| crystal | space group | system | experiment | theory | remark | result |
|---|---|---|---|---|---|---|
| Na4TiSnO6 | C2 | - | - | WC | doubtful | hole effective mass (harmonic mean over directions) 3.640 m_0 |
| zircon-type HfO4Si (110) surface | - | 4.6 Å film | bulk HfO4Si (amorphous): band gap 6.0 eV | DFT (LDA) | - | computed band-gap energy 4.01 eV |